{"compound": "Ir2Rh3", "space_group": "P-1, #2", "system": "neutral Rh monovacancy (V_{Rh}) (site 1 of 3), 30 atoms per supercell", "method": "DFT (r2SCAN)", "density of states within about 0.4 eV of the Fermi level [states/eV per atom]": 1.119}
{"compound": "Y3BiTe2", "space_group": "C2/m, #12", "method": "DFT (LDA)", "density of states within about 0.4 eV of the Fermi level [states/eV per atom]": 0.443}
{"compound": "ZrGe (zirconium monogermanide)", "space_group": "Pnma, #62", "system": "Ta replacing Zr (Ta_{Zr}), 1 out of 16", "method": "DFT (r2SCAN)", "remark": "doubtful: the average over energy may be far from the value at the Fermi level itself, and can even change the other way", "density of states within about 0.4 eV of the Fermi level [states/eV per atom]": 0.306}
{"compound": "BaRh3Ge2", "space_group": "Imma, #74", "system": "neutral Rh monovacancy (V_{Rh}) (site 1 of 2), 36 atoms per supercell", "method": "optB88-vdW", "density of states within about 0.4 eV of the Fermi level [states/eV per atom]": 0.405}
{"compound": "Ca3RhZn3", "space_group": "P-1, #2", "system": "Cu replacing Zn (Cu_{Zn}) (3-fold site), 1 out of 12", "method": "hybrid DFT (HSE06)", "density of states within about 0.4 eV of the Fermi level [states/eV per atom]": 0.489}
{"compound": "NiP2 (nickel diphosphide)", "space_group": "Pnnm, #58", "system": "Pt replacing Ni (Pt_{Ni}), 1 out of 8", "method": "hybrid DFT (HSE06)", "density of states within about 0.4 eV of the Fermi level [states/eV per atom]": 0.127}
{"compound": "PtPd2Au", "space_group": "C2/m, #12", "system": "Li replacing Au (Li_{Au}), 1 out of 9", "method": "r2SCAN+SOC", "density of states within about 0.4 eV of the Fermi level [states/eV per atom]": 1.120}
{"compound": "MgHfRh4Zn2", "space_group": "P4/mmm", "method": "DFT (r2SCAN)", "density of states within about 0.4 eV of the Fermi level [states/eV per atom]": 0.365}
{"compound": "MgY4Ag5", "space_group": "P4/mmm, #123", "system": "neutral native Ag interstitial (Ag_{i}), 40 atoms per supercell", "method": "WC", "density of states within about 0.4 eV of the Fermi level [states/eV per atom]": 0.705}
{"compound": "Ba2Ag4SnGe3", "space_group": "P-4m2", "system": "neutral Ge interstitial, 30-atom cell", "method": "DFT (PBEsol)", "density of states within about 0.4 eV of the Fermi level [states/eV per atom]": 0.393}
{"compound": "K8CoCuP4", "space_group": "P2/m, #10", "method": "DFT (PBEsol)", "remark": "doubtful", "density of states within about 0.4 eV of the Fermi level [states/eV per atom]": 0.533, "spin polarisation near the Fermi level [%]": 15.45}
{"compound": "Fe4Al3B2", "space_group": "P4/mmm, #123", "method": "DFT (r2SCAN)", "density of states within about 0.4 eV of the Fermi level [states/eV per atom]": 0.418}
{"compound": "FeCo2Pt5Ni2", "space_group": "P4/mmm", "system": "Cu substituting for Co, 25% Cu", "method": "DFT (PBEsol)", "density of states within about 0.4 eV of the Fermi level [states/eV per atom]": 1.225, "spin polarisation near the Fermi level [%]": -41.52, "net spin moment of the cell [μB]": 17.49, "largest spin moment on one atom [μB]": 2.911}
{"compound": "Nb6Mo5Rh", "space_group": "C2/m, #12", "system": "neutral Nb monovacancy (V_{Nb}) (next to 6 Mo and 2 Rh), 24 atoms per supercell", "method": "hybrid DFT (HSE06)", "density of states within about 0.4 eV of the Fermi level [states/eV per atom]": 0.629}
{"compound": "CaAuAl4Ge2", "space_group": "R-3m, #166", "system": "neutral interstitial C (C_{i}), 32 atoms per supercell", "method": "TASK", "density of states within about 0.4 eV of the Fermi level [states/eV per atom]": 0.205}
{"compound": "Ca3LaTi4O12", "space_group": "Pm, #6", "method": "hybrid DFT (HSE06)", "density of states within about 0.4 eV of the Fermi level [states/eV per atom]": 0.176}
{"compound": "Co4PdSe8", "space_group": "I-4m2", "method": "r2SCAN+rVV10", "density of states within about 0.4 eV of the Fermi level [states/eV per atom]": 0.510}
{"compound": "TiFe2Al", "space_group": "P4/mmm, #123", "system": "neutral Fe monovacancy (V_{Fe}), 32 atoms per supercell", "method": "DFT (PBEsol)", "density of states within about 0.4 eV of the Fermi level [states/eV per atom]": 0.960, "spin polarisation near the Fermi level [%]": -30.39, "net spin moment of the cell [μB]": 4.293, "largest spin moment on one atom [μB]": 1.079}
{"compound": "Au3CuIn2", "space_group": "P4mm, #99", "method": "hybrid DFT (HSE06)", "density of states within about 0.4 eV of the Fermi level [states/eV per atom]": 0.292}
{"compound": "CaIn3", "space_group": "P6_3/mmc, #194", "system": "neutral Ca-on-In antisite defect (Ca_{In}), 24 atoms per supercell", "method": "DFT (PBEsol)", "density of states within about 0.4 eV of the Fermi level [states/eV per atom]": 0.511}
{"compound": "Hf3Zn3N", "space_group": "Fd-3m, #227", "system": "Y replacing Hf (Y_{Hf}), 1 out of 12", "method": "r2SCAN+SOC", "remark": "doubtful: the average over energy may be far from the value at the Fermi level itself, and can even change the other way", "density of states within about 0.4 eV of the Fermi level [states/eV per atom]": 0.540}
{"compound": "MnPdP", "space_group": "P31m, #157", "system": "neutral P monovacancy (V_{P}) (3-fold site), 27 atoms per supercell", "method": "SCAN", "density of states within about 0.4 eV of the Fermi level [states/eV per atom]": 0.560, "spin polarisation near the Fermi level [%]": -22.52, "net spin moment of the cell [μB]": 28.61, "largest spin moment on one atom [μB]": 3.726}
{"compound": "Sr2Ca6IrPd", "space_group": "Fm-3m, #225", "system": "neutral Sr-on-Ca antisite defect (Sr_{Ca}), 40 atoms per supercell", "method": "HLE17", "density of states within about 0.4 eV of the Fermi level [states/eV per atom]": 0.774}
{"compound": "La2Au7Al3", "space_group": "P2/m, #10", "system": "neutral Au monovacancy (V_{Au}) (site 5 of 5), 24 atoms per supercell", "method": "DFT (PBEsol)", "density of states within about 0.4 eV of the Fermi level [states/eV per atom]": 0.493}